Computed values

SiO2/Si(110) stack, Si atom (bonded to 1 O at 1.67 Å and 3 Si at 2.35 to 2.37 Å; 4.4 Å from the defect's centre; 0.6 Å into the Si from the interface) at interstitial H (charge -1; 4.5 Å into the Si from the interface) in a stack by HSE06 ΔSCF (remark: atoms' shifts narrowly missed their lab check; one small model of the interface; the frozen core made Si's shifts 12% too large in test molecules) => EB(Si 2p, with defect) − EB(Si 2p, same atom without defect) -0.37 eV